With HSE06-D3(BJ)//r2SCAN+rVV10, we obtain for the reaction O-H* + Mo(NMe2)4 → O-Mo(NMe2)3* + HNMe2 (Mo(NMe2)4 = tetrakis(dimethylamido)molybdenum) at a full inhibitor layer of (dimethylamino)trimethylsilane (bound by SiMe3(NMe2) + H* → SiC3H9* + C2H7N; 2.8 per nm²) on amorphous SiO2 with 4.1 OH per nm² (1.45 nm² cell) (remark: not checked against measurements; from a constrained structure, not a true saddle; one patch of a glass that a learned potential made; the slab has a lower form) a transition-state level, with the zero of energy at the separated reactants of 2.12 eV and an Ea from the adsorbed state of 2.70 eV.